Task: estimate the LAK with a full core hole on r2SCAN geometries result for an O atom (neighbours Ga at 1.93 Å (which has 4 O), Zn at 2.01 Å (5 O), Zn at 2.06 Å (4 O), In at 2.23 Å (6 O); 3.59 Å from the defect) at an O vacancy (charge +2; the missing O was bonded to 1 In and 3 Zn; nearest metals Zn at 2.0 Å, In at 2.2 Å, Zn at 2.4 Å, Zn at 2.7 Å and Zn at 3.3 Å) in InGaZnO₄ with an amorphous structure (spectral broadening 1 eV, measured ZnO peak used as the energy calibration standard) (remark: such values missed their lab check; a learned potential made the glass; includes a lasting rearrangement of the glass).
Answer: rising-edge energy at 0.25 Mb in the O K-edge absorption spectrum 532.17 eV, O K-edge absorption centroid position in the 528–548 eV window 538.40 eV, energy of the 1st of 4 peaks in the oxygen K-edge X-ray absorption spectrum 534.0 eV, O K-edge photoabsorption peak location (no. 2 of 4) 537.7 eV, hν at O K-edge XAS peak 3 of 4 540.6 eV and O K-edge XAS peak position (4th of 4 peaks) 543.6 eV

Task: estimate the r2SCAN with a full core hole result for an O atom (neighbours Ga at 1.81 Å (which has 4 O), Zn at 2.04 Å (4 O), In at 2.13 Å (5 O)) in amorphous oxide with a metal composition of In:Ga:Zn = 1:1:2 (sample 2, generated by quenching, no defect introduced, smeared by 1 eV, energy axis anchored to the peak position measured for ZnO) (remark: such values missed their lab check; a learned potential made the glass).
Answer: rising-edge energy at 0.25 Mb in the O K-edge absorption spectrum 531.62 eV, O K-edge absorption centroid position in the 528–548 eV window 538.37 eV, energy of the 1st of 3 peaks in the oxygen K-edge X-ray absorption spectrum 534.1 eV, O K-edge photoabsorption peak location (no. 2 of 3) 536.6 eV and hν at O K-edge XAS peak 3 of 3 544.9 eV

Q: What does r2SCAN with a full core hole give for an O atom (neighbours Zn at 2.02 Å (which has 4 O), Zn at 2.05 Å (4 O), Zn at 2.11 Å (4 O), In at 2.13 Å (5 O); 2.62 Å from the defect) at an O vacancy (charge 0; the missing O was bonded to 2 In, 1 Ga and 1 Zn; nearest metals In at 1.7 Å, Zn at 1.9 Å, In at 2.5 Å, Ga at 2.6 Å and Zn at 3.5 Å) in amorphous In-Ga-Zn oxide (In:Ga:Zn = 4:2:3) (1 eV broadening, energy scale calibrated to ZnO's measured peak) (remark: such values missed their lab check; a learned potential made the glass; it may ionize in a larger cell)?
A: The rising-edge energy at 0.25 Mb in the O K-edge absorption spectrum is 531.09 eV, the O K-edge absorption centroid position in the 528–548 eV window is 538.38 eV, the energy of the 1st of 3 peaks in the oxygen K-edge X-ray absorption spectrum is 534.1 eV, the O K-edge photoabsorption peak location (no. 2 of 3) is 538.6 eV and the hν at O K-edge XAS peak 3 of 3 is 542.3 eV.

Task: estimate the LAK with a full core hole on r2SCAN geometries result for an O atom (neighbours In at 2.08 Å (which has 5 O), In at 2.13 Å (6 O), In at 2.16 Å (5 O); 2.86 Å from the defect) at an O vacancy (charge 0; the missing O was bonded to 2 In and 2 Zn; nearest metals Zn at 1.6 Å, Zn at 1.9 Å, In at 2.1 Å, In at 2.5 Å and Ga at 3.4 Å) in amorphous oxide with a metal composition of In:Ga:Zn = 2:1:1 (spectral broadening 1 eV, measured ZnO peak used as the energy calibration standard) (remark: such values missed their lab check; a learned potential made the glass).
Answer: rising-edge energy at 0.25 Mb in the O K-edge absorption spectrum 531.14 eV, O K-edge absorption centroid position in the 528–548 eV window 538.40 eV, energy of the 1st of 3 peaks in the oxygen K-edge X-ray absorption spectrum 533.2 eV, O K-edge photoabsorption peak location (no. 2 of 3) 536.3 eV and hν at O K-edge XAS peak 3 of 3 540.3 eV

Task: estimate the LAK with a full core hole on r2SCAN geometries result for the mean spectrum of 32 random O atoms in In₂O₃ with an amorphous structure (undefected, smeared by 1 eV, with the energy correction that puts the ZnO peak at its measured position) (remark: such values missed their lab check; a learned potential made the glass).
Answer: rising-edge energy at 0.25 Mb in the O K-edge absorption spectrum 531.45 eV, O K-edge absorption centroid position in the 528–548 eV window 538.21 eV, energy of the 1st of 2 peaks in the oxygen K-edge X-ray absorption spectrum 533.4 eV and O K-edge photoabsorption peak location (no. 2 of 2) 537.8 eV

Q: What does r2SCAN with half a core hole give for the mean spectrum of 8 random O atoms in amorphous oxide with a metal composition of In:Ga:Zn = 1:3:6 (sample 4, generated by quenching, no defect introduced, smeared by 1 eV, energy axis anchored to the peak position measured for ZnO) (remark: such values missed their lab check; a learned potential made the glass)?
A: The rising-edge energy at 0.25 Mb in the O K-edge absorption spectrum is 532.07 eV, the O K-edge absorption centroid position in the 528–548 eV window is 538.92 eV and the photon energy at the only peak of the oxygen K-edge X-ray absorption spectrum is 537.7 eV.

Task: estimate the r2SCAN with a full core hole result for an O atom (neighbours Zn at 1.86 Å (which has 3 O), In at 2.17 Å (5 O), In at 2.21 Å (5 O), Zn at 2.35 Å (5 O)) in amorphous oxide with a metal composition of In:Ga:Zn = 3:1:2 (sample 3, generated by quenching, no defect introduced, smeared by 1 eV, energy axis anchored to the peak position measured for ZnO) (remark: such values missed their lab check; a learned potential made the glass).
Answer: rising-edge energy at 0.25 Mb in the O K-edge absorption spectrum 531.53 eV, O K-edge absorption centroid position in the 528–548 eV window 538.26 eV, energy of the 1st of 3 peaks in the oxygen K-edge X-ray absorption spectrum 533.4 eV, O K-edge photoabsorption peak location (no. 2 of 3) 536.7 eV and hν at O K-edge XAS peak 3 of 3 538.3 eV

Task: estimate the r2SCAN with half a core hole result for an O atom (neighbours Zn at 1.90 Å (which has 4 O), Zn at 1.98 Å (4 O), In at 2.13 Å (5 O), In at 2.57 Å (6 O)) in indium zinc oxide (amorphous, 1 In per 3 Zn) (sample 3, generated by quenching, no defect introduced, smeared by 1 eV, energy axis anchored to the peak position measured for ZnO) (remark: such values missed their lab check; a learned potential made the glass).
Answer: rising-edge energy at 0.25 Mb in the O K-edge absorption spectrum 531.52 eV, O K-edge absorption centroid position in the 528–548 eV window 538.38 eV, energy of the 1st of 2 peaks in the oxygen K-edge X-ray absorption spectrum 536.9 eV and O K-edge photoabsorption peak location (no. 2 of 2) 542.9 eV

Q: What does LAK with a full core hole on r2SCAN geometries give for an O atom (neighbours Zn at 1.91 Å (which has 4 O), Zn at 1.93 Å (4 O), Zn at 2.02 Å (3 O), Zn at 2.14 Å (3 O); 2.83 Å from the defect) at an O vacancy (charge 0; the missing O was bonded to 4 Zn; nearest metals Zn at 1.7 Å, Zn at 1.9 Å, Zn at 1.9 Å, Zn at 3.0 Å and In at 3.4 Å) in amorphous oxide with a metal composition of In:Ga:Zn = 1:1:4 (spectral broadening 1 eV, measured ZnO peak used as the energy calibration standard) (remark: such values missed their lab check; a learned potential made the glass)?
A: The rising-edge energy at 0.25 Mb in the O K-edge absorption spectrum is 531.48 eV, the O K-edge absorption centroid position in the 528–548 eV window is 538.49 eV, the energy of the 1st of 2 peaks in the oxygen K-edge X-ray absorption spectrum is 535.9 eV and the O K-edge photoabsorption peak location (no. 2 of 2) is 543.2 eV.

Task: estimate the r2SCAN with a full core hole result for an O atom (neighbours Ga at 1.86 Å (which has 4 O), Ga at 1.94 Å (4 O), Zn at 2.17 Å (5 O), In at 2.20 Å (5 O)) in amorphous In-Ga-Zn oxide (In:Ga:Zn = 1:3:2) (defect-free, quenched sample 2, 1 eV broadening, energy scale calibrated to ZnO's measured peak) (remark: such values missed their lab check; a learned potential made the glass).
Answer: rising-edge energy at 0.25 Mb in the O K-edge absorption spectrum 532.90 eV, O K-edge absorption centroid position in the 528–548 eV window 538.71 eV, energy of the 1st of 3 peaks in the oxygen K-edge X-ray absorption spectrum 534.6 eV, O K-edge photoabsorption peak location (no. 2 of 3) 536.1 eV and hν at O K-edge XAS peak 3 of 3 537.7 eV

Task: estimate the r2SCAN with a full core hole result for an O atom (neighbours Ga at 1.85 Å (which has 5 O), Ga at 1.94 Å (5 O), Ga at 2.00 Å (5 O)) in Ga₂O₃ with an amorphous structure (sample 3, generated by quenching, no defect introduced, smeared by 1 eV, energy axis anchored to the peak position measured for ZnO) (remark: such values missed their lab check; a learned potential made the glass).
Answer: rising-edge energy at 0.25 Mb in the O K-edge absorption spectrum 532.83 eV, O K-edge absorption centroid position in the 528–548 eV window 538.77 eV and photon energy at the only peak of the oxygen K-edge X-ray absorption spectrum 534.6 eV

Task: estimate the r2SCAN with a full core hole result for a random O atom in indium gallium oxide (amorphous, 1 In per 1 Ga) (without defects) (remark: such values missed their lab check; a learned potential made the glass).
Answer: mean O K-edge absorption onset over 32 sites (cross-section threshold 0.25 Mb, 1 eV broadening, calibrated to the measured ZnO peak) 532.05 eV, O K-edge XAS leading-edge position at a cross section of 0.25 Mb, minimum over 32 absorbing sites, with 1 eV broadening and energies calibrated to the measured ZnO peak 530.98 eV, oxygen K-edge X-ray absorption threshold, highest of 32 sites, taken where the cross section reaches 0.25 Mb with 1 eV broadening and calibration against the measured peak of ZnO 532.88 eV, SD (1σ) of the O K-edge XANES onset energy over 32 sites 0.49 eV, mean O K-edge leading-edge position at 0.25 Mb for the 7 sites with 2 In and 1 Ga in the first coordination shell (1 eV broadening, calibrated to the experimental ZnO peak position) 531.76 eV and mean O K-edge leading-edge position at 0.25 Mb for the 6 sites with 2 In and 2 Ga in the first coordination shell (1 eV broadening, calibrated to the experimental ZnO peak position) 532.39 eV